r²SCAN gives Ca₂GeSe₈SnSr₄ (C2/m, #12) (remark: doubtful) an orientationally averaged effective hole mass (harmonic average) of 0.782 mₑ.
PBEsol predicts that HfO₄Sn (P4̄m2, #115) has a V/N of 11.2 Å³/atom.
r²SCAN+rVV10 predicts that STa₆Te₃ (Amm2, #38) (at 6 GPa) has an electronic density of states near the Fermi level (within about 0.2 eV) of 0.595 states/eV per atom.
r²SCAN predicts that Sc4AlInSi4 (P4/m) has an optical reflectance for 589 nm light of 52.46 %, a refractive index at a wavelength of 589 nm of 3.864, an extinction coefficient at 589 nm of 2.975, a refractive index at a wavelength of 193 nm of 1.577 and an extinction coefficient at 193 nm of 2.442.
r²SCAN+rVV10 predicts that Mg3FeO4 (Cmmm) (remark: not the ground state) has a V/N of 9.4 Å³/atom.
vdW-DF2 predicts that C₇Si₉ (R3m, #160) (at 0.5 GPa) (remark: doubtful) has an electronic density of states near the Fermi level (within about 0.4 eV) of 0.219 states/eV per atom.
r²SCAN predicts that Ge₃Hf₃NiPt₂ (P3m1, #156) has a formation energy per atom of -0.96 eV/atom.
optB88-vdW gives Cs₃O₂Rb (P4̄m2, #115) an electron effective mass of 0.34 mₑ.
PBEsol predicts that Co₂Si₂Ti (I4/mmm, #139) has a V/N of 12.5 Å³/atom.
PBEsol gives AgIr₇ (Fm3̄m, #225) a bulk modulus B0 of 344 GPa.
PBEsol predicts that CuIn₅S₂Se₆ (R3m, #160) has a formation energy per atom of -0.48 eV/atom.
r²SCAN-L predicts that Co₂NiW (I4̄m2, #119) (remark: doubtful: it includes the strain energy of another functional's geometry) has a formation energy per atom of 0.01 eV/atom.
r²SCAN+D3(BJ) gives C₆H₈B₂O₄ (P1̄, #2) (remark: doubtful) an orientationally averaged effective hole mass (harmonic average) of 1.516 mₑ.
rVV10 predicts that C₂₂H₂₅Br₂NO₂S₂Sn (P1̄, #2) has a formation energy per atom of -0.14 eV/atom.
r²SCAN+D3(BJ) predicts that C38H52N2Se2 (P-1) (remark: doubtful: the cell isn't fully relaxed) has an electron effective mass of 1.65 mₑ.
MACE-MPA-0 (machine-learned potential) gives BiIrO₆Rb (P312, #149) (remark: without LO-TO splitting) a highest optical phonon frequency at Γ of 570 cm⁻¹.